scalar-relativistic r2SCAN run on two-atom system of uncharged He and S in free space, lowest-energy state found, with respect to the isolated atoms (remark: not checked against measurements) finished: interaction energy at a separation of 0.25 Å = 536.7 eV, interaction energy at a separation of 0.3 Å = 383.1 eV, interaction energy at a separation of 0.35 Å = 281.3 eV, interaction energy at a separation of 0.4 Å = 208.3 eV, interaction energy at a separation of 0.45 Å = 154.6 eV, interaction energy at a separation of 0.5 Å = 114.9 eV